First-principles data

rhombohedral Co3Ni in R-3m, No. 166 (+1.5% (0001) biaxial strain) was studied in MACE-MPA-0 (machine-learned potential), where its energy relative to the unstrained structure equals 6.273 meV atom⁻¹ and its mean in-plane stress σ_∥ (positive = tensile) equals 5.882 GPa.
orthorhombic Ti2WRu3Si3 in Amm2, No. 38 was studied in DFT (r2SCAN), where its cell volume per atom equals 14.1 Å^3/atom.
Within DFT (r2SCAN), CdGd3O in R-3m (-3% uniaxial strain along [0001]) is found to have an electronic DOS in a window of about ±0.4 eV centered on the Fermi energy of 0.638 states/eV per atom, a largest atomic spin magnetic moment of 7.094 Bohr magnetons, an energy relative to the unstrained structure of 7.355 meV atom⁻¹ and a σ_uniaxial (tensile > 0) of -3.535 GPa.
La2MnCo3P4 in P-4m2 was studied in DFT (r2SCAN) (remark: without LO-TO splitting), where its highest Γ-point phonon frequency equals 375 cm^-1.